{"compound": "CH₂C(O)CHC(CH)O* → CH₂C(O)CHC(C)O* + H* on Ru(0001)", "method": "RPBE//rev-vdW-DF2", "forward activation barrier from the adsorbed reactant [eV]": 0.45}
{"compound": "CH₂C* → CH₂* + C* on Mo(110)", "method": "optB88-vdW//rev-vdW-DF2", "remark": "the same calculation in rev-vdW-DF2 missed its lab check", "forward activation barrier from the adsorbed reactant [eV]": 1.21}
{"compound": "the reaction OH* → H* + O* on Rh(111)", "method": "RPBE//rev-vdW-DF2", "forward activation barrier from the adsorbed reactant [eV]": 0.97}